PBE run on BiAsSe2Te, sheet, +2% biaxial strain in its plane finished: mean electron mass = 0.09 m_e
r2SCAN run on Cl1 O8 Pb2 Se2 V1 (P2₁, monoclinic) (remark: doubtful) finished: mean electron mass = 1.89 m_e
PBEsol run on Al1 Ga4 In2 Sc1 Se12 (P1, triclinic) finished: mean electron mass = 0.18 m_e
PBE run on Al5 B3 N8 (Cm, monoclinic) finished: mean electron mass = 0.76 m_e
LDA run on Bi1 In3 O6 (R3, rhombohedral), +2% biaxial strain in the (0001) plane finished: mean electron mass = 0.81 m_e
LDA run on Al2 As2 Ga1 P1 (P3m1, trigonal), +1.5% uniaxial strain along [0001], other dimensions held finished: mean electron mass = 0.07 m_e
revPBE run on potassium tetrafluoroindate (I4̄m2, tetragonal) finished: mean electron mass = 0.81 m_e
mBJ run on scheelite-type silver perrhenate finished: mean electron mass = 2.69 m_e